First-principles data

We ran r2SCAN+rVV10 with HSE06 band edges on interstitial P in Ge4Se3S [P-1] (ordered phase of the alloy) (remark: a lower state may be missing; such peaks were too low in GaN) and found that its free-to-bound emission peak (radiative electron capture, initial q = +2) is 1.02 eV.
When a Ge atom occupying a Si lattice site adjacent to a S atom occupying an O lattice site in alpha-quartz SiO2 (lowest-energy configuration for each charge state) is calculated with HSE06 hybrid DFT (remark: the supercell may bias an open shell's anisotropy; not checked against measurements), the lowest of the three principal elastic dipole components, charge +1, Fermi level pinned to the VBM (positive = lattice dilation) is -0.9 eV, the middle principal elastic dipole moment at charge +1, Fermi level at VBM (sign convention: positive expands the crystal) is 1.3 eV and the largest principal value of the elastic dipole tensor in charge state +1 with the Fermi level at the VBM (positive for lattice expansion) is 6.9 eV.
When the reaction CH3CH2OH* → CH3CH2O* + H* on Mo(110) with 1.1 toluene per nm² preadsorbed (supercell area of 1.75 nm²) is calculated with optB88-vdW//rev-vdW-DF2 (remark: the same calculation in rev-vdW-DF2 missed its lab check on clean surfaces' barriers), the E_a from the adsorbed reactant is 0.24 eV and the reverse activation energy relative to the separately adsorbed products is 1.88 eV.
When an O atom (bonded to 2 In and 1 Ga; to 3 In and 1 Ga without the defect; 3.50 Å from the defect) at interstitial H (charge +1; as a hydroxyl; nearest metals Ga at 2.5 Å, In at 2.5 Å, Ga at 2.7 Å, In at 2.7 Å and Ga at 3.0 Å) in amorphous indium gallium oxide with an atomic In:Ga ratio of 3:1 is calculated with r2SCAN meta-GGA (remark: such values missed their lab check; a learned potential made the glass; includes a lasting rearrangement of the glass), the oxygen-17 quadrupolar coupling C_Q is 4.73 MHz and the electric-field-gradient (EFG) asymmetry η is 0.65.
We ran HSE06 hybrid DFT on interstitial O near the a-Al2O3/a-InGa3Zn2O8 interface (1.9 Å into the amorphous InGa3Zn2O8 from interface 1, bonded to 2 Ga + 1 Zn at charge +1, bonded to 1 Ga + 1 In + 1 Zn at charge -2) (remark: one site in one model; a metastable level; includes a wider rearrangement of the stack; the defect moves or rebonds away from this site; not converged with the cell's size; its depth differs with its charge; this method missed its lab check) and found that its -1/-2 trap level above the valence band edge of amorphous InGa3Zn2O8 is 1.02 eV, its conduction band minimum of amorphous InGa3Zn2O8 minus the (-1/-2) charge transition level is 1.84 eV, its -1/-2 trap level above the valence band edge of amorphous Al2O3 is 0.77 eV and its conduction band minimum of amorphous Al2O3 minus the (-1/-2) charge transition level is 4.67 eV.
When Cu on Ga's site in Ga7AlAs8 [F-43m] (an ordered alloy, on the 4a site with 4 As neighbours at a mean 2.46 Å) is calculated with DD-RSH-CAM (remark: this charge state isn't settled), the Cu–As nearest-neighbour bond length for charge +1 is 2.35 Å, the magnitude of the Cu displacement from its lattice site for defect charge +1 is 0.01 Å, the Cu–As nearest-neighbour bond length for charge -1 is 2.42 Å, the magnitude of the Cu displacement from its lattice site for defect charge -1 is 0.03 Å, the Cu–As nearest-neighbour bond length for charge -2 is 2.37 Å and the magnitude of the Cu displacement from its lattice site for defect charge -2 is 0.02 Å.
When Cl on Se's site in rhombohedral Bi2Se3 [R-3m] (on the 6c site with 3 Bi neighbours at a mean 2.85 Å) is calculated with DD-RSH-CAM + a hydrogenic model with r2SCAN's band mass (remark: spin-orbit coupling matters here, and is left out; this method missed its lab check), the (0/+1) donor level above the valence band is 0.75 eV and the (0/+1) donor level below the conduction band is 0.00 eV.
We ran DD-PBE0 on O at an interstitial site in amorphous InGaZnO4 formed by cooling at 270 K/ps (at a site where it rests at charge 0 as a peroxide ion, with O bonded to Zn at 2.01 Å, Zn at 2.05 Å, In at 2.34 Å, and O bonded to Zn at 2.06 Å, Ga at 2.14 Å, Fermi level at the conduction band minimum, against ½O2) (remark: a learned potential made the glass; not checked against measurements, and a related check on crystals missed; one site in one model; includes a lasting rearrangement of the glass) and found that its ΔE_f (charge 0) is 0.85 eV.